orthorhombic NbV₂Pb₆ intermetallic (space group C222, no. 21) by PET-OMat-S (machine-learned potential) → atomic volume 24.4 Å3/atom
monoclinic HfTi₂PdNi₃P₄ (space group Pm, no. 6), at p = 6 GPa by HSE06 → atomic volume 13.6 Å3/atom